DFT results

We ran r2SCAN+rVV10 on a surface Mo atom (bonded to O and 10 Mo, and to F of the adsorbate; 1.1 Å below the adsorbate-free surface's top heavy atom; one of 2 alike) beside intact adsorbed WF6 on O(2×1)/Mo(110) with threefold-hollow adsorption at θ_O = 0.5 (adsorption density 0.89 nm⁻²) and found that its bond distance R(Mo–O) is 2.21 Å, its min. Mo-Mo bond distance is 2.56 Å, its largest bond length d(Mo–Mo) is 3.33 Å and its surface–adsorbate Mo–F bond length is 2.17 Å.